- KMgSb (space group P4/nmm), (100) surface, 4.8 Å film: vdW-DF-cx (remark: doubtful: it includes the strain energy of another functional's geometry) surface energy 0.54 J/m2
- SrCaZr2Nb4O16 (space group C2): WC (remark: doubtful: it includes the strain energy of another functional's geometry) energy of formation -3.02 eV/atom